Simulation summary

## bare monoclinic ZrO2(001), ordered monolayer of the thiol C18H38S (R-SH → RS* + H*, R = octadecyl, H* on a surface anion), 3.73 molecules per nm², 1 per cell
rev-vdW-DF2 results
remark: this kind of calculation missed its lab check; such tilts were far too large
chain tilt angle from the surface normal: 50 degrees